Relaxed structures from a DFT study of these cases:
- the reaction Ca* + F* + CH3OH(g) → Ca(OCH3)* + HF(g) at a top Ca atom (originally bonded to 7 F) on CaF2(111)
- the reaction Ca(OCH3)* + F* → Ca vacancy + CaF(OCH3)(g) at a top Ca atom (originally bonded to 7 F) on CaF2(111)
- the reaction Ca* + 2 F* → Ca vacancy + CaF2(g) at a top Ca atom (originally bonded to 7 F) on CaF2(111)
- the reaction Ca* + 2 F* + CH3OH(g) → Ca vacancy + CaF(OCH3)(g) + HF(g) at a top Ca atom (originally bonded to 7 F) on CaF2(111)
- the etch reaction CaF2(s) + CH3OH(g) → CaF(OCH3)(g) + HF(g) of bulk CaF2 (Fm-3m)
- the reaction Ca* + F* + Si(CH3)3(OCH3)(g) → Ca(OCH3)* + SiF(CH3)3(g) at a top Ca atom (originally bonded to 7 F) on CaF2(111)
- the reaction Ca* + 2 F* + Si(CH3)3(OCH3)(g) → Ca vacancy + CaF(OCH3)(g) + SiF(CH3)3(g) at a top Ca atom (originally bonded to 7 F) on CaF2(111)
- a top Ca atom (originally bonded to 7 F) carrying 1 OCH3 (the surface has 1 F fewer) on CaF2(111)

They can include metastable forms and reference structures, such as a clean host or a free molecule. Learned potentials proposed many of the starting structures, and made any amorphous part.

A slab (1 C, 36 Ca, 71 F, 3 H and 1 O atoms), relaxed in r2SCAN+rVV10 with the first 24 atoms held:
112
Lattice="13.2681 0 0 6.634 11.4905 0 0 0 27.5" pbc="T T F"
F -0.001 0 6.001
F 6.634 0 6
F 3.317 1.915 6
F 9.951 1.915 6.001
F 6.633 3.83 6
F 13.267 3.83 6.002
F 3.317 5.744 6
F 9.951 5.745 6
F 6.634 7.66 6.001
F 13.268 7.66 6.001
F 9.951 9.575 6.001
F 16.585 9.576 6.001
Ca 2.211 -0.001 6.802
Ca 8.845 0 6.802
Ca 5.528 1.914 6.802
Ca 12.162 1.915 6.802
Ca 2.211 3.83 6.802
Ca 8.845 3.83 6.802
Ca 5.528 5.745 6.802
Ca 12.162 5.745 6.802
Ca 8.845 7.66 6.802
Ca 15.479 7.66 6.802
Ca 5.528 9.575 6.802
Ca 12.162 9.575 6.802
F 4.422 -0.001 7.591
F 11.056 -0.001 7.593
F 1.106 1.915 7.591
F 7.74 1.915 7.592
F 4.423 3.83 7.593
F 11.056 3.83 7.592
F 7.739 5.744 7.592
F 14.373 5.746 7.592
F 4.422 7.66 7.592
F 11.057 7.66 7.592
F 7.739 9.575 7.59
F 14.374 9.575 7.592
F 2.211 -0.001 9.134
F 8.844 0 9.136
F 5.53 1.914 9.134
F 12.161 1.916 9.134
F 8.845 3.83 9.136
F 15.478 3.831 9.134
F 5.529 5.746 9.136
F 12.163 5.744 9.136
F 8.844 7.658 9.134
F 15.479 7.66 9.136
F 5.528 9.574 9.135
F 12.164 9.575 9.134
Ca 4.421 -0.001 9.922
Ca 11.057 0 9.925
Ca 1.106 1.914 9.922
Ca 7.739 1.915 9.924
Ca 4.423 3.83 9.925
Ca 11.056 3.829 9.925
Ca 7.74 5.745 9.924
Ca 14.374 5.745 9.925
Ca 4.422 7.66 9.924
Ca 11.056 7.66 9.925
Ca 7.74 9.576 9.922
Ca 14.373 9.575 9.925
F 6.63 -0.001 10.716
F 13.265 0 10.709
F 3.319 1.918 10.709
F 9.95 1.915 10.714
F 6.634 3.83 10.714
F 13.269 3.827 10.716
F 3.317 5.745 10.714
F 9.951 5.744 10.714
F 6.635 7.663 10.716
F 13.268 7.66 10.715
F 9.952 9.571 10.709
F 16.585 9.575 10.714
F 4.405 -0.001 12.25
F 11.051 0 12.26
F 1.114 1.9 12.25
F 7.738 1.915 12.257
F 4.425 3.835 12.259
F 11.057 3.828 12.258
F 7.74 5.746 12.258
F 14.375 5.744 12.258
F 4.423 7.661 12.257
F 11.059 7.654 12.26
F 7.748 9.59 12.25
F 14.372 9.574 12.258
Ca 6.629 -0.001 13.045
Ca 3.316 1.914 13.05
Ca 9.95 1.914 13.047
Ca 6.634 3.831 13.047
Ca 13.271 3.826 13.045
Ca 3.318 5.745 13.047
Ca 9.952 5.744 13.047
Ca 6.636 7.664 13.045
Ca 13.268 7.658 13.047
Ca 16.584 9.576 13.047
Ca 0.001 -0.001 13.051
Ca 9.95 9.575 13.05
F 8.84 0 13.847
F 5.529 1.911 13.85
F 8.845 3.829 13.846
F 15.476 3.828 13.85
F 5.53 5.749 13.847
F 12.165 5.741 13.847
F 8.842 7.661 13.85
F 15.479 7.66 13.847
F 5.531 9.572 13.849
F 12.163 9.578 13.849
F 12.165 1.917 13.85
O 2.212 0 14.057
C 2.215 0.015 15.469
H 3.235 0.061 15.882
H 1.671 0.882 15.877
H 8.376 10.608 15.896

A molecule (1 C, 1 Ca, 1 F, 3 H and 1 O atoms), relaxed in r2SCAN+rVV10:
7
pbc="F F F"
Ca 0.474 -1.2 1.751
F 0.126 -1.261 3.716
O 0.17 -0.25 0.003
C -0.127 0.51 -1.119
H 0.55 0.283 -1.956
H -1.152 0.331 -1.476
H -0.041 1.588 -0.92
